DFT-r2SCAN predicts that an O atom (bonded to 2 Ga and 2 Zn; 2.98 Å from the defect) at interstitial H (charge -1; as H on metal; nearest metals Zn at 1.6 Å, Zn at 1.8 Å, Ga at 3.0 Å, Zn at 3.4 Å and Zn at 3.4 Å) in amorphous InGaZnO4 (cooled at 3 K/ps) (remark: such values missed their lab check; a learned potential made the glass; usually not the lowest form at this charge; includes a lasting rearrangement of the glass) has a ¹⁷O quadrupole coupling constant (C_Q) of 3.33 MHz and an EFG asymmetry parameter η of 0.39.